Simulation summary

1. HfZrO₄ [Pc, no. 7], fluorine replacing oxygen next to gallium replacing hafnium, polar orthorhombic phase, Hf and Zr in alternate (001) planes, charge -1, spin 1/2, on the O site with 2 Hf and 1 Zr at a mean 2.11 Å, about C1 symmetry, nucleus: O with 1 Ga at 1.97 Å, 1 Hf at 2.09 Å and 1 Zr at 2.10 Å, 1.97 Å from the atom with the most spin: r2SCAN on HSE06 geometries (remark: this charge is never the stable one) e²qQ/h for ¹⁷O -2.67 MHz, local spin population from Voronoi analysis 0.081 electrons
2. monoclinic HfO₂, tin replacing hafnium next to tungsten replacing hafnium, charge +1, spin 1/2, about C1 symmetry, nucleus: O with 1 W at 1.93 Å and 2 Hf at 2.17 Å, 1.93 Å from the atom with the most spin: DD-PBE0 on HSE06 geometries (remark: the sign means little, as η is near 1) e²qQ/h for ¹⁷O 2.51 MHz
3. alpha-Al₂O₃, lanthanum replacing aluminum next to the copper interstitial, charge +3, spin 1, about C1 symmetry, nucleus: O with 1 Cu at 1.91 Å and 4 Al at 1.95 to 2.11 Å, 1.91 Å from the atom with the most spin: r2SCAN on HSE06 geometries e²qQ/h for ¹⁷O -3.63 MHz, local spin population from Voronoi analysis 0.170 electrons
4. hafnon (HfSiO₄), yttrium replacing hafnium, charge 0, spin 1/2, about C1 symmetry, nucleus: O with 1 Si at 1.66 Å and 2 Hf at 2.11 to 2.82 Å, with the most spin: r2SCAN on HSE06 geometries (remark: the defect's images may have set the spin's place) e²qQ/h for ¹⁷O -7.75 MHz, local spin population from Voronoi analysis 0.483 electrons